Calculated properties

crystal, symmetry, case, functional, K0 [GPa], experimental value
Ca2AgBiSe4, "P2/m, monoclinic", -, PET-MAD-S 1.6 (machine-learned potential), 55, -
Sc2Hf2O7, "Fd-3m, cubic", -, SevenNet-l3i5 (machine-learned potential), 168, -
Y2Pd5Si2, "P4/mmm, tetragonal", -, r²SCAN, 140, -
Y4HfZr3O14, "R-3m, rhombohedral", -, SevenNet-0+D3(BJ) (machine-learned potential), 171, -
ScNi2Zn, P4/mmm, -, HSE06, 128, -
ScCuAl4Ge2, "R-3m, rhombohedral", -, PET-OMat-S (machine-learned potential), 82, -
Sc2SbS, "R-3m, rhombohedral", -, LDA, 96, -
MgZrBi, P4/nmm, -, PET-OMat-S (machine-learned potential), 66, -
rutile tin dioxide, -, -, SevenNet-0 (machine-learned potential), 168, "bulk modulus 212.3 GPa (cassiterite (rutile structure), 298 K, adiabatic)"
YBO2Se, Cmc21, -, SG4, 56, -
IrGe, "F-43m, cubic", -, HSE06, 140, -
SnSi5C6, "P-4m2, tetragonal", -, PET-MAD-S 1.6 (machine-learned potential), 195, -
PtAg3, "I4/mmm, tetragonal", -, r²SCAN, 136, -
MgHg2S2Se, "Cmc21, orthorhombic", -, PET-OMat-S (machine-learned potential), 48, -
Sc3TaSn2, "P-3m1, trigonal", -, PBEsol, 97, -
Hf3Sn, "Pm-3m, cubic", -, MACE-MPA-0 (machine-learned potential), 126, -
Nb6FeRh, "Pm-3, cubic", -, PET-OMat-S (machine-learned potential), 195, -
SrAt2 (strontium astatide), "P-3m1, trigonal", using the CaAt2 cell parameters, HSE06+D3, 16, -
Sc3Ni2Hg, "P4/mmm, tetragonal", -, PET-OMat-S (machine-learned potential), 93, -
LuZnGe, "P63/mmc, hexagonal", using the LaZnGe cell parameters, PBEsol, 39, -
MnAl6Ga2, "P-62m, hexagonal", -, r²SCAN, 94, -
ZrNb2Mn, P4/mmm, -, SevenNet-l3i5 (machine-learned potential), 139, -
K4Cu2PSb, "Amm2, orthorhombic", -, PBEsol, 22, -
LuCuO2, "R-3m, rhombohedral", -, PBEsol, 135, -